First-principles data

| Formula | Case | Functional | Remark | Result |
|---|---|---|---|---|
| anatase TiO2 with 4 Zr for Ti in 8 formula units | one quasi-random cell, stress-free, space group P21, the ideal anatase cell's axes a ≤ b, single domain at 0 K and fixed strain | DFT (PBEsol) | the same calculation in r2SCAN+rVV10 missed its lab check; functionals disagree on how polar it is; the cell is polar, so this may be a frozen ferroelectric's response | ⟨ε$_{s}$⟩ 39.2; static dielectric tensor component ε$_{aa}$ 46.3; static dielectric constant along b 46.3; ε$_{c}$(0) 25.0 |
| polar orthorhombic (Pca21) HfO2 with Sr on 6.25% of the cation sites and compensating vacancies on 3.12% of the O sites, with the dopants filling adjacent cation planes in turn, normal to the polar phase's b axis | stress-free, Hf30Sr2O62 cell | DFT (r2SCAN) | - | direction-averaged clamped-strain static permittivity 22.4; ε$_{a}$ at fixed strain (static, long axis) 20.8; b-axis static k value at fixed strain 22.7; ε$_{33}$^S (static, polar axis c) 23.6 |
| Ca-doped tetragonal (P42/nmc) HfO$_{2}$ with Ca on 6.25% of cation sites and compensating vacancies on 3.12% of O sites | epitaxially strained to the (001) plane of the polar phase at -2% biaxial strain, in its own lowest-energy orientation, single Hf$_{30}$Ca$_{2}$O$_{62}$ SQS | r2SCAN+rVV10 | this method missed its lab check; the tetragonal cell is distorted, and is tetragonal only on average | direction-averaged clamped-strain static permittivity 23.4; static permittivity normal to the film at fixed strain, with its fourfold axis in the film's plane 24.8; ε$_{min}$^S (static, smallest principal value) 21.0; ε$_{2}$^S (static, ε$_{1}$^S ≤ ε$_{2}$^S ≤ ε$_{3}$^S, principal values) 24.2; highest principal static k value at fixed strain 25.0 |
| polar orthorhombic ZrO$_{2}$ (space group 29) with cation-site Sc at 6.25% and compensating O vacancies on 1.56% of the O sublattice | (001) growth plane, -2% biaxial strain, disorder represented by a single quasi-random Zr$_{30}$Sc$_{2}$O$_{63}$ supercell | DFT (PBEsol) | not checked against measurements | direction-averaged clamped-strain static permittivity 24.7; static dielectric constant normal to the film at fixed strain 27.8; ε$_{∞}$ (mean) 5.46; ε$_{a}$ at fixed strain (static, long axis) 20.9; b-axis static k value at fixed strain 25.4; ε$_{33}$^S (static, polar axis c) 27.8 |